DFT results

[PBEsol] CaYPt2 (Fm-3m), point defect Ir_Pt, sublattice concentration 1/16: substitution energy E_sub = 1.1 eV
[PET-OMAD-S (machine-learned potential)] Ta5NbC6 (P-3m1), point defect Mo_Nb, sublattice concentration 1/4: substitution energy E_sub = 1.5 eV
[r2SCAN+SOC] Mg5Zr4 (I4/mmm), (100) surface, 9.8 Å film (remark: doubtful: it includes the strain energy of another functional's geometry): E_surf = 1.1 J/m²
[PBEsol] Sr2Au6Ge3 (P31m), neutral point defect V_Sr, 33-site supercell: N(E) within ~0.4 eV of EF = 0.385 states/eV per atom
[r2SCAN] CsRbGeCl3Br (Amm2) (remark: doubtful): electron effective mass = 0.26 mₑ
[r2SCAN+SOC] RuSn2 (I4/mcm): N(E) within ~0.4 eV of EF = 0.617 states/eV per atom
[r2SCAN] TiNb2Ru6Al3 (I4/mmm), neutral Ru vacancy (next to 4 Al and 4 Nb), 24-atom cell, from the pure elements: defect formation energy = 2.4 eV
[PBEsol] Ti3Ge (Cmcm), (001) surface plane, film 9.1 angstroms in thickness: E_surf = 2.0 J/m²
[PET-OMat-S (machine-learned potential)] cubic ruthenium diselenide, neutral point defect Ru_Se, 24-atom simulation cell, Se-rich chemical potentials: defect formation energy = 4.3 eV
[PET-OMat-S (machine-learned potential)] beta1-trinickel silicide: formation enthalpy = -0.4 eV per atom; vs measured: formation enthalpy -149 kJ/mol, or -0.386 eV/atom (298 K)
[PBEsol] BaPb2Zr3O9 (C2): ΔE_mix vs. Amm2 PbZrO3 and Amm2 BaZrO3 = 2.149 meV/atom
[r2SCAN] wurtz-kesterite Ag2ZnSiS4, point defect Cl_S (site 2 of 4), sublattice concentration 1/16: cell parameter a = 6.530 Å, lattice parameter b = 6.531 Å, c-axis lattice parameter = 10.23 Å, atomic volume change ΔΩ/Ω0 = 2.151 %
[PBEsol] Y2Sb (I4/mmm), (100) surface plane, film 4.4 angstroms in thickness: N(E) within ~0.2 eV of EF = 1.724 states/eV per atom
[TASK] zirconium(IV) sulfide (ZrS2) (P6_3mc), point defect As_S (site 1 of 2), sublattice concentration 1/16: largest local spin magnetic moment μ_spin = 0.310 Bohr magnetons
[HSE06] Nb5GaSn2 (C2/c), (010) surface plane, film 10.6 angstroms in thickness: work function = 4.3 eV
[vdW-DF-cx] Pd5Te (C2/m): N(E) within ~0.4 eV of EF = 0.634 states/eV per atom
[PBEsol] ZnBi2MnO6 (R3), neutral point defect H_i, 30-site supercell: calculated E_LUMO − E_HOMO = 0.036 eV
[r2SCAN] tin arsenide (SnAs), point defect Al_As in a sheet, sublattice concentration 1/18: substitution energy E_sub = 1.5 eV
[HSE06] GaAl5N3As3 (P1), neutral point defect V_Al (next to 5 As), 24-site supercell: N(E) within ~0.4 eV of EF = 0.128 states/eV per atom
[PBEsol+D3(BJ)] Hg3Zn2Se2Te3 (Cm), (010) surface, 4.3 Å film: conduction band minimum below the vacuum level = 3.5 eV
[PBEsol] LaYInGa (F-43m), (110) surface, 5.3 Å film: work function = 3.1 eV
[WC] AgIn4 (I4/mmm): C44 = 2.66 GPa, νH = 0.448, speed of sound (longitudinal, polycrystalline) = 2.672 km/s, vt (polycrystal) = 0.818 km/s, Debye characteristic temperature from elastic data = 96.67 K
[r2SCAN] KLi2As (R-3m), (11-20) surface plane, film 11.0 angstroms in thickness: E_surf = 0.7 J/m²
[r2SCAN+D3(BJ)] InSbS (C2/m), point defect O_S, sublattice concentration 1/12: cell parameter a = 12.24 Å, lattice parameter b = 3.965 Å, c-axis lattice parameter = 7.858 Å, average nearest-neighbor distance at the 3-coordinate dopant site = 2.133 Å, atomic volume change ΔΩ/Ω0 = -0.895 %
[PBEsol] Au4SnSiSb2 (Imma): volume per atom = 21 Å3/atom
[r2SCAN] MgZrNi2 (Fm-3m), (110) surface plane, film 8.7 angstroms in thickness: E_surf = 1.6 J/m²
[PBEsol] GdNiSb (F-43m), Cu substituting for Ni, 1 in 8 (remark: doubtful): M_tot per cell = 55.89 Bohr magnetons, largest local spin magnetic moment μ_spin = 6.801 Bohr magnetons
[MS-PBEl] matlockite-type cerium oxychloride, neutral point defect Li_i, 24-site supercell: M_tot per cell = 9 Bohr magnetons, largest local spin magnetic moment μ_spin = 1.013 Bohr magnetons
[HISS] ZrAg4 (Immm), (001) surface, 7.3 Å film: calculated bandgap = 0.0 eV
[HSE06] Be2Ge2P3As (C2), Ga substituting for Be, 1 in 8 (remark: doubtful: it includes the strain energy of another functional's geometry): substitution energy E_sub = 1.2 eV
[PBEsol0] Mg7ReP4N12 (P1), two widely spaced dopants: calculated maximum bandgap in the neighbourhood of the Fermi energy = 2.597 eV, calculated E_LUMO − E_HOMO = 2.597 eV, M_tot per cell = 6 Bohr magnetons, largest local spin magnetic moment μ_spin = 1.570 Bohr magnetons
[r2SCAN+SOC] AuCuSn2 (P-1), point defect Sb_Sn (site 3 of 3), sublattice concentration 1/12 (remark: doubtful: it includes the strain energy of another functional's geometry): substitution energy E_sub = 0.2 eV